Simulation summary

formula; symmetry; system; theory; remark; change in total cell magnetization due to one vacancy [Bohr magnetons]
Zr3GeN; Cmcm; neutral vacancy on the N sublattice; r2SCAN; -; 0.00
NiTaO4; I41md; neutral vacancy on the O sublattice; r2SCAN; -; 2
Rb2Pd3S4; Fddd; neutral vacancy on the Pd sublattice; r2SCAN+rVV10; -; 0.00
SrAl4O7 (strontium dialuminate); C2/c; neutral vacancy on the O sublattice; HSE06; -; 0.00
Rb3BiSe3; P213; neutral Se vacancy; r2SCAN+rVV10; -; 0.00
Ba2La2O5; Pnma; neutral vacancy on the Ba sublattice; r2SCAN; unsure; 0.00
Na6TlI8; Fm-3m; neutral vacancy on the I sublattice; r2SCAN+rVV10; -; 0.00
ScAg2Sn; P4/mmm; neutral vacancy on the Sn sublattice; r2SCAN; -; 0.00
AgZnInTe3; Cm; neutral vacancy on the Zn sublattice; r2SCAN; -; 0.00
Ta2Pt3S8; Pbam; neutral S vacancy; r2SCAN; -; 0.00
SrIr2O6; P-31m; neutral vacancy on the O sublattice; r2SCAN; -; 2
Gd2Mo2O7; Fd-3m; neutral O vacancy; r2SCAN; -; 2
La4Zn2N; Fd-3m; neutral vacancy on the N sublattice; r2SCAN; -; -0.52
4H-gallium selenide; -; neutral vacancy on the Ga sublattice; r2SCAN+rVV10; -; 0.00
Li2CaO2; P-3m1; neutral vacancy on the O sublattice; r2SCAN; -; 0.00
orthorhombic La4310; Cmce; neutral vacancy on the O sublattice; r2SCAN; -; 0.00
La6Ir3Pt; R3; neutral vacancy on the Ir sublattice; r2SCAN; -; 0.01
β-indium monoselenide; P63/mmc; neutral vacancy on the In sublattice; LDA; -; 0.00
Cu2ZnIn2S5; I-42d; neutral vacancy on the Cu sublattice; r2SCAN+rVV10; -; 0.00
Pd2AuGa; P4/mmm; neutral Ga vacancy; r2SCAN+rVV10; -; 0.00
Y4TeSe3; P63/mmc; neutral vacancy on the Te sublattice; r2SCAN+rVV10; -; 0.00
KLiZnTe2; I-4m2; neutral Zn vacancy; r2SCAN; -; 0.00
Y4IrCu3; Im-3m; neutral vacancy on the Y sublattice; r2SCAN; -; 0.00
Zr3BiN; Cmcm; neutral vacancy on the N sublattice; r2SCAN; -; 0.00
Ca3Ga2Ge4O14; C2; neutral O vacancy; r2SCAN; -; 0.00
Ho5Tl3; I4/mcm; neutral vacancy on the Tl sublattice; r2SCAN; 4f moments left out; 0.00
Ba2Ru3O8; C2/m; neutral vacancy on the O sublattice; r2SCAN; -; 0.00
calcium metagermanate wollastonite; -; neutral vacancy on the O sublattice; HSE06; -; 0.00
wulfenite (PbMoO4); I41/a; neutral O vacancy; HSE06; -; 0.00
Li2NiW2O8; P-1; neutral vacancy on the W sublattice; r2SCAN+U; -; 0.00
1:2 ordered perovskite barium calcium niobate; -; neutral vacancy on the Nb sublattice; r2SCAN; -; 1
CeHf7O16; P-1; neutral vacancy on the Ce sublattice; r2SCAN; -; 0.00